Crystal & Functional & Shortest interfacial C–Cu bond, adsorbate C to surface Cu [Å] & d(C–H) in the adsorbate [Å] & Longest carbon-carbon bond length in the adsorbate [Å] & d(C–O) in the adsorbate [Å] \\
\hline
adsorbed CHCCO on Cu(111) & rev-vdW-DF2 & 1.99 & 1.10 & 1.43 & 1.17 \\